First-principles data

Task: estimate the r2SCAN result for Mn6IrPt (P-6m2, hexagonal) (+1% equibiaxial strain in (0001)).
Answer: electronic DOS g(EF) 0.843 states/eV per atom

Task: estimate the revPBE result for Ti3Mo3SiGe2 (P-62m) (on the lattice of Ti3Co3SiGe2).
Answer: electronic DOS g(EF) 1.024 states/eV per atom

Q: What does PBE give for W3Ru3AlSi2 (P-62m) (at 8 GPa)?
A: The electronic DOS g(EF) is 0.783 states/eV per atom.

Task: estimate the PBEsol result for AgHg2N (P4/mmm).
Answer: electronic DOS g(EF) 0.383 states/eV per atom, average band velocity magnitude at EF 6.535 10⁵ m/s, C11 66.55 GPa, C12 47.09 GPa, C13 20.91 GPa and C33 140.4 GPa

Task: estimate the LDA result for VMoSe3S (P3m1) (at 3 GPa).
Answer: electronic DOS g(EF) 0.615 states/eV per atom, maximum atom-resolved spin moment 0.005 μ_B and spin polarisation of the electronic states near the Fermi level -17.32 %

Task: estimate the PBEsol result for Zr3TiSiAl3 (Pm, monoclinic) (remark: doubtful).
Answer: electronic DOS g(EF) 0.613 states/eV per atom

Q: What does PBEsol give for FeCoPtNi (Pmmm, orthorhombic)?
A: The electronic DOS g(EF) is 0.702 states/eV per atom, the average band velocity magnitude at EF is 3.774 10⁵ m/s, the spin polarisation of the electronic states near the Fermi level is -28.73 % and the maximum atom-resolved spin moment is 2.806 μ_B.

Q: What does PBE give for Cr2MoCN2 (Amm2, orthorhombic) (P = 2 GPa)?
A: The electronic DOS g(EF) is 0.604 states/eV per atom.

Q: What does PBE give for ordered HgTe0.5S0.5 (R-3m, rhombohedral) (fixed In2TeS cell)?
A: The electronic DOS g(EF) is 0.632 states/eV per atom and the average band velocity magnitude at EF is 6.757 10⁵ m/s.

Q: What does RPBE give for Ta5Nb (P2/m, monoclinic) (uniaxial strain ∥ [001]: +2.4%)?
A: The electronic DOS g(EF) is 1.256 states/eV per atom.

Q: What does PBEsol give for TaGe (F-43m, cubic)?
A: The electronic DOS g(EF) is 0.828 states/eV per atom and the average band velocity magnitude at EF is 3.881 10⁵ m/s.

Q: What does PBE+D3 give for ordered AuBr0.5I0.5 (Amm2, orthorhombic) (+2% equibiaxial strain in (010))?
A: The electronic DOS g(EF) is 0.092 states/eV per atom.